{"compound": "crystalline Ta₃MoN₄ deposited on a-Al₂O₃, with 4.5 O/nm² at the interface", "method": "r2SCAN", "remark": "a learned potential made the glass", "work function of the metal surface exposed by separating the interface [eV]": 6.058}
{"compound": "crystalline Hf3Ta on amorphous HfO2 with 4.5 O/nm² between them", "method": "r2SCAN", "remark": "a learned potential made the glass", "work function of the metal surface exposed by separating the interface [eV]": 4.020, "unrelaxed work of separation [J/m^2]": 3.265}
{"compound": "crystalline HfN on amorphous HfO2 with 7 O/nm² between them", "method": "r2SCAN", "remark": "a learned potential made the glass", "work function of the metal surface exposed by separating the interface [eV]": 5.377}
{"compound": "LuRh on amorphous Al2O3", "method": "r2SCAN", "remark": "a learned potential made the glass", "work function of the metal surface exposed by separating the interface [eV]": 3.040, "unrelaxed work of separation [J/m^2]": 2.951}
{"compound": "crystalline Zr3TiN4 on amorphous HfO2", "method": "r2SCAN", "remark": "a learned potential made the glass", "work function of the metal surface exposed by separating the interface [eV]": 2.387, "unrelaxed work of separation [J/m^2]": 2.234}
{"compound": "largely disordered LuRe deposited on a-HfO₂, with 4.5 O/nm² at the interface", "method": "r2SCAN", "remark": "a learned potential made the glass", "work function of the metal surface exposed by separating the interface [eV]": 3.352}
{"compound": "V₃Pd deposited on a-HfO₂", "method": "r2SCAN", "remark": "a learned potential made the glass", "work function of the metal surface exposed by separating the interface [eV]": 3.922, "unrelaxed work of separation [J/m^2]": 2.745}
{"compound": "crystalline NbRu deposited on a-Al₂O₃, with 2 O/nm² at the interface", "method": "r2SCAN", "remark": "a learned potential made the glass", "work function of the metal surface exposed by separating the interface [eV]": 4.397, "unrelaxed work of separation [J/m^2]": 2.889}